amorphous Al2O3 with 7.2 OH per nm², Nb atom (bonded to 5 Cl, and to O of the surface) of intact adsorbed NbCl5, coverage 0.90 per nm² by r2SCAN ΔSCF on r2SCAN+rVV10 geometries (remark: not checked against measurements; one small patch, and a learned potential made the glass; the surface is metastable, as it has a lower form; less sure for a transition metal in a compound) → Nb 3d5/2 CLS in the initial-state approximation, relative to Nb bonded to 5 Cl in an isolated NbCl5 molecule -0.60 eV